Calculated properties

According to r2SCAN+rVV10, a (110)-oriented BaTiO3/BaZrO3 perovskite superlattice (period of 1 + 1 cation planes, relaxed to zero stress, P4mm symmetry, axes a_pc ≤ b_pc) (remark: not checked against measurements) has an avg. Ti polar shift ∥ a of 0.000 angstrom, an avg. Ti polar shift ∥ b of 0.000 angstrom and a mean Ti polar displacement ⟨u_c⟩ of 0.211 angstrom.
At the DFT-LDA level, perovskite BaTiO3 with 4 Bi for Ba and 4 Sc for Ti in 8 formula units (one quasi-random cell, stress-free, space group Cc, pseudocubic axes a ≤ b ≤ c) (remark: not checked against measurements; includes local shifts around the defects) shows an avg. Ti polar shift ∥ a of 0.048 angstrom, an avg. Ti polar shift ∥ b of 0.048 angstrom and a mean Ti polar displacement ⟨u_c⟩ of 0.280 angstrom.
According to r2SCAN+rVV10, rutile TiO2 with 1 Sc for Ti and 1 Cl for O in 16 formula units (lowest arrangement found, stress-free, space group Cm, the ideal rutile cell's axes a ≤ b) (remark: not checked against measurements; the rutile cell can't hold a distortion that may lower it; undoped rutile TiO2 comes out much too soft; includes local shifts around the defects) has an avg. Ti polar shift ∥ a of 0.069 angstrom, an avg. Ti polar shift ∥ b of 0.069 angstrom and a mean Ti polar displacement ⟨u_c⟩ of 0.009 angstrom.
According to GGA-PBEsol, a perovskite cell of 8 BaTiO3 units with 6 of its barium atoms replaced by lead (unstressed P4mm structure, one quasi-random configuration, a ≤ b ≤ c in pseudocubic notation) (remark: not checked against measurements; includes local shifts around the defects) has an avg. Ti polar shift ∥ a of 0.000 angstrom, an avg. Ti polar shift ∥ b of 0.000 angstrom and a mean Ti polar displacement ⟨u_c⟩ of 0.290 angstrom.
At the DFT-LDA level, Ruddlesden-Popper Ba4Ti3O10 (stress-free, space group Fmm2, the ideal Ruddlesden-Popper cell's axes a ≤ b) (remark: not checked against measurements) shows an avg. Ti polar shift ∥ a of 0.058 angstrom, an avg. Ti polar shift ∥ b of 0.058 angstrom and a mean Ti polar displacement ⟨u_c⟩ of 0.000 angstrom.